Compound & Case & Theory & Remark & d(W–O) [Å] & Minimum W–W bond length [Å] & Longest W–W bond length [Å] & Interatomic distance of the W-N bond (substrate to adsorbate) [Å] \\
\hline
W(110), with half a layer of O in threefold hollows (2×1) & surface W atom (bonded to O and 10 W, and to N of the adsorbate; 1.0 Å below the adsorbate-free surface's top heavy atom) beside the adsorbed product of the step SiH3(NiPr2) → SiH3* + NiPr2*, coverage 0.88 per nm² & r2SCAN+rVV10 & the product may have lower forms & 2.06 & 2.58 & 3.32 & 2.22 \\